HfSn3S6Se2 (No. 156), -1.5% biaxial strain in the (10-10) plane; HSE06+D3; calculated band gap 1.04 eV